* C<sub>2</sub>H<sub>4</sub> on the Mo/Si-terminated (110) surface of tetragonal MoSi<sub>2</sub>: optB88-vdW//rev-vdW-DF2 (remark: the same calculation in rev-vdW-DF2 missed its lab check on binding energies) adsorption Gibbs free energy ΔG<sub>ads</sub>(T, p) at T = 200 °C and p = 10 Pa, harmonic approximation 0.12 eV, adsorption Gibbs free energy ΔG<sub>ads</sub>(T, p) at T = 300 °C and p = 10 Pa, harmonic approximation 0.39 eV, adsorption Gibbs free energy ΔG<sub>ads</sub>(T, p) at T = 400 °C and p = 10 Pa, harmonic approximation 0.65 eV
* CH<sub>2</sub>CHCHCH<sub>2</sub>(ads) on Ru(10-15): r2SCAN+rVV10//rev-vdW-DF2 (remark: the same calculation in rev-vdW-DF2 missed its lab check on binding energies) adsorption Gibbs free energy ΔG<sub>ads</sub>(T, p) at T = 200 °C and p = 10 Pa, harmonic approximation -2.25 eV, adsorption Gibbs free energy ΔG<sub>ads</sub>(T, p) at T = 300 °C and p = 10 Pa, harmonic approximation -1.97 eV, adsorption Gibbs free energy ΔG<sub>ads</sub>(T, p) at T = 400 °C and p = 10 Pa, harmonic approximation -1.70 eV
* MoF<sub>4</sub>(ads) on Mo(321): RPBE//rev-vdW-DF2 (remark: the same calculation in rev-vdW-DF2 missed its lab check on binding energies; some starts fell apart, so it may be short-lived) adsorption Gibbs free energy ΔG<sub>ads</sub>(T, p) at T = 200 °C and p = 10 Pa, harmonic approximation -2.08 eV, adsorption Gibbs free energy ΔG<sub>ads</sub>(T, p) at T = 300 °C and p = 10 Pa, harmonic approximation -1.78 eV, adsorption Gibbs free energy ΔG<sub>ads</sub>(T, p) at T = 400 °C and p = 10 Pa, harmonic approximation -1.47 eV
* SiF<sub>3</sub>N(CH<sub>3</sub>)<sub>2</sub> on the Si-terminated C49-TiSi<sub>2</sub>(021) surface (a < c < b): optB88-vdW//rev-vdW-DF2 (remark: the same calculation in rev-vdW-DF2 missed its lab check on binding energies) adsorption Gibbs free energy ΔG<sub>ads</sub>(T, p) at T = 200 °C and p = 10 Pa, harmonic approximation 0.68 eV, adsorption Gibbs free energy ΔG<sub>ads</sub>(T, p) at T = 300 °C and p = 10 Pa, harmonic approximation 0.94 eV, adsorption Gibbs free energy ΔG<sub>ads</sub>(T, p) at T = 400 °C and p = 10 Pa, harmonic approximation 1.19 eV
* MeCpH adsorbed on Rh(211), MeCpH: 1-methylcyclopentadiene: r2SCAN+rVV10//rev-vdW-DF2 (remark: the same calculation in rev-vdW-DF2 missed its lab check on binding energies; the slab's lower magnetic state isn't used) adsorption Gibbs free energy ΔG<sub>ads</sub>(T, p) at T = 200 °C and p = 10 Pa, harmonic approximation -1.85 eV, adsorption Gibbs free energy ΔG<sub>ads</sub>(T, p) at T = 300 °C and p = 10 Pa, harmonic approximation -1.56 eV, adsorption Gibbs free energy ΔG<sub>ads</sub>(T, p) at T = 400 °C and p = 10 Pa, harmonic approximation -1.28 eV